Simulation summary

[ωB97M-V//ωB97X-D3(BJ)] gaseous Hf(OMe)4(py), name: tetramethoxo(pyridine)hafnium: C 2p character of the excess-electron orbital in the relaxed anion = 71 %, N 2p character of the excess-electron orbital in the relaxed anion = 22 %, root-mean-square (RMS) radius of the orbital occupied by the extra electron in the geometry-optimized anion = 2.1 Å
[ωB97M-V//ωB97X-D3(BJ)] gaseous Mn(OH)(hfac), name: (hexafluoroacetylacetonato)(hydroxo)manganese (remark: spin-contaminated): C 2p character of the excess-electron orbital in the relaxed anion = 62 %, O 2p character of the excess-electron orbital in the relaxed anion = 24 %, Mn 3d character of the excess-electron orbital in the relaxed anion = 5 %, F 2p character of the excess-electron orbital in the relaxed anion = 4 %, proportion of the added electron's orbital lying outside the occupied shells of the free atoms at the optimized anion geometry = 4 %, root-mean-square (RMS) radius of the orbital occupied by the extra electron in the geometry-optimized anion = 2.0 Å